First-principles data

r²SCAN+rVV10 gives MgV₂Ru₃ in P4/mmm a ρ of 8.62 g/cc, an energy above the convex hull of competing phases of -36 meV/atom, a cohesive energy of the solid of 5.64 eV/atom and a density of states at the Fermi level of 0.43 per eV per atom. DFT-r2SCAN gives Pd₃AgBe₂ in P4/mmm a shear elastic modulus of 66 GPa and a Young's modulus of 175 GPa.